Calculated properties

Crystal  Symmetry  System  Method  Remark  Substitution energy [eV]
NbMo2ReS8  Pmm2  nitrogen replacing sulfur (next to 1 Mo and 2 Nb), substitution level 1/16  r2SCAN+D3(BJ)  -  1.55
LaZnC  C2/m  nickel replacing zinc, substitution level 1/8  optB88-vdW  doubtful: it includes the strain energy of another functional's geometry  0.36
RbBeCl3  C2/m  Br substituting for Cl (4-fold site), 1 in 18  PET-MAD-S 1.6 (machine-learned potential)  -  0.50
PtNi2Al3  Pmmm  gallium replacing aluminum (next to 6 Al, 6 Ni and 2 Pt), substitution level 1/12  r2SCAN+SOC  doubtful: it includes the strain energy of another functional's geometry  0.73
Ca2NI  P63/mmc  La substituting for Ca, 1 in 16  DFT-PBEsol  -  0.26
IrSn2  Fm-3m  zinc replacing tin, substitution level 1/16  DFT-PBEsol  doubtful  0.53
Pd3NiSe8  C2/m  sulfur replacing selenium (site 2 of 3), substitution level 1/24  PET-OMAD-S (machine-learned potential)  doubtful: it includes the strain energy of another functional's geometry  0.09
ScZrS  P4/nmm  molybdenum replacing scandium, substitution level 1/8  DFT-PBEsol  doubtful: the cell isn't fully relaxed  3.00
ZrNi4Ag  F-43m  gold replacing silver, substitution level 1/4  MS0  doubtful: it includes the strain energy of another functional's geometry  -0.74
ordered VW0.5Mo0.5Si4  P2/m  gallium replacing silicon (next to 1 Mo, 5 Si, 2 V and 2 W), substitution level 1/16  DFT-PBEsol  -  0.94
CaGeO3 perovskite  Pnma  As substituting for Ge, 1 in 8  MS1  doubtful: it includes the strain energy of another functional's geometry  2.37
In3Al4As5Sb2  Cm  lead replacing indium (site 2 of 3), substitution level 1/9  DFT (LDA)  doubtful: it includes the strain energy of another functional's geometry  1.31
Sr8RhAu2  C2/m  Ag substituting for Au, 1 in 6  optB88-vdW  doubtful: it includes the strain energy of another functional's geometry  1.21
HgZn5S4Se2  P1  Cd substituting for Zn (site 1 of 5), 1 in 10  hybrid DFT (HSE06)  doubtful: it includes the strain energy of another functional's geometry  0.41
V2Te  P4/nmm  nitrogen replacing tellurium, substitution level 1/8  r2SCAN+SOC  doubtful: it includes the strain energy of another functional's geometry  -1.63
Ta3WS6Te2  P1  selenium replacing sulfur (next to 2 Ta and 1 W), substitution level 1/24  HSE06+D3(BJ)  doubtful: the cells may differ in a second way, such as a distortion that only some of them made, so their differences needn't come from the stated change  0.42
Ag2CuAlSe4  I-4  indium replacing copper, substitution level 1/4  DFT-PBEsol  -  -1.43
EuNiSi2  Cmcm  Hf substituting for Eu, 1 in 8  MACE-MPA-0 (machine-learned potential)  not the ground state  0.33
Fe3Ge  Fm-3m  Sn substituting for Fe (next to 4 Fe and 4 Ge), 1 in 24  BLYP  doubtful: it includes the strain energy of another functional's geometry  2.78
wurtzite-stannite Cu2MnSiS4  -  tellurium replacing sulfur (site 2 of 3), substitution level 1/16  hybrid DFT (HSE06)  -  1.37
Ca4Au5Si3  Cm  antimony replacing silicon (site 3 of 3), substitution level 1/9  r2SCAN+D3(BJ)  -  -0.15
ordered TaW0.8Mo0.2  P4/mmm  hafnium replacing tantalum (site 3 of 3), substitution level 1/20  MACE-MPA-0 (machine-learned potential)  -  0.56
In2GaP2Sb  Cm  tin replacing indium (next to 3 P and 1 Sb), substitution level 1/12  PBEsol+D3  doubtful: it includes the strain energy of another functional's geometry  0.84
MgPt6Bi  P4/mmm  silver replacing platinum (next to 4 Mg and 8 Pt), substitution level 1/24  DFT-PBEsol  -  0.53